Simulation summary

When the (100) surface of arsenopyrite-type RhP2 (space group P21/c) (15.8 Å film) is calculated with DFT (r2SCAN), the electron affinity is 5.21 eV.

When the (11-20) surface of KScO2 (space group P63/mmc) (4.8 Å film) is calculated with DFT (LDA), the electron affinity is 1.51 eV.

We ran r2SCAN+rVV10 on the (1 0 0) surface of orthorhombic inverse perovskite Sr3SiO (3.5 Å film) and found that its electron affinity is 2.32 eV.

We ran r2SCAN+D3(BJ)-ATM on the (11-20) surface of K6O2Se (space group P-31m) (6.9 Å film) and found that its electron affinity is 0.93 eV.

When the (0 0 1) surface of monoclinic Ge2Si (space group C2, no. 5) (12.1 Å film, hydrogen-capped) is calculated with hybrid DFT (HSE06), the electron affinity is 3.46 eV.

When a (001) film of NbGaF6 (about 13 Å thick (on the ordered crystal's own axes), with Br for the outermost F) is calculated with DFT-PBEsol, the electron affinity is 4.37 eV.

When the (11-20) surface of hexagonal Ca3SeC3 (space group P-6m2, no. 187) (8.1 Å film) is calculated with r2SCAN+D3(BJ)-ATM, the electron affinity is 2.05 eV.

We ran hybrid DFT (HSE06) on the (11-20) surface of rhombohedral InGa4P5 (space group R3m, no. 160) (7.8 Å film) and found that its electron affinity is 3.85 eV.

When a (100) film of HgZnSe2 (about 11 Å thick ({10-10} on the underlying hexagonal axes)) is calculated with SCAN+rVV10, the electron affinity is 4.60 eV.

When the (11-20) surface of CaY2Te3 (space group P-3m1) (4.4 Å film) is calculated with hybrid DFT (HSE06), the electron affinity is 2.77 eV.

We ran hybrid DFT (HSE06) on the (0 0 1) surface of tetragonal SrSeO4 (space group I41/a, no. 88) (6.1 Å film) and found that its electron affinity is 2.59 eV.

We ran hybrid DFT (HSE06) on a slab model of the (11-20) surface of SrAlSiH (about 8 Å thick, with F for the outermost H) and found that its electron affinity is 3.04 eV.

When a sheet of Li2H6PtO6 (space group P-3) (1 layer) is calculated with rev-vdW-DF2, the electron affinity is 2.03 eV.

We ran DFT (r2SCAN) on the (100) surface of Ba2MgAsSb (space group Cmc21) (7.1 Å film) and found that its electron affinity is 2.93 eV.

When the (1 0 0) surface of tetragonal Cs3ReO4 (space group I-42m, no. 121) (16.8 Å film) is calculated with hybrid DFT (HSE06), the electron affinity is 1.64 eV.

We ran DFT (r2SCAN) on a (11-20) film of TlCdInBr6 (about 10 Å thick) and found that its electron affinity is 4.00 eV.

We ran hybrid DFT (HSE06) on the (100) surface of IrBiS (space group Pca21) (12.3 Å film) and found that its electron affinity is 4.29 eV.

When the (1 0 0) surface of tetragonal Sn2SiGe3 (space group I-4m2, no. 119) (8.4 Å film, hydrogen-capped) is calculated with r2SCAN+D3(BJ), the electron affinity is 3.62 eV.

When the (0 1 0) surface of monoclinic Rb3LaCl6 (space group C2/m, no. 12) (12.0 Å film) is calculated with TM, the electron affinity is 2.42 eV.

We ran DFT (r2SCAN) on the (0 0 1) surface of tetragonal BeP2 (space group P41212, no. 92) (4.2 Å film) and found that its electron affinity is 4.01 eV.

We ran HISS+SOC on a freestanding sheet of monoclinic BiSbSe2Te (space group P21/m, no. 11) (1 layer) and found that its electron affinity is 5.13 eV.

We ran SCAN on the (0 1 0) surface of monoclinic MgSiPAs (space group Cc, no. 9) (4.1 Å film) and found that its electron affinity is 4.20 eV.

When the (0 1 0) surface of monoclinic TiGeN2O (space group Cc, no. 9) (12.0 Å film) is calculated with HISS, the electron affinity is 2.74 eV.

We ran DFT (LDA) on a slab model of the (101) surface of PtTe (about 14 Å thick, with S for the outermost Te) and found that its electron affinity is 5.62 eV.